When TaNbCo$_4$ (P6$_3$mc, no. 186) is calculated with r²SCAN, the density of states within about 0.4 eV of the Fermi level is 1.177 states/eV per atom, the spin polarisation near the Fermi level is -16.95 % and the largest spin moment on one atom is 1.741 μB.
We ran GGA-PBEsol on Hf$_3$TiPd$_{12}$ (P$\bar{3}$m1, no. 164) and found that its density of states within about 0.4 eV of the Fermi level is 0.237 states/eV per atom.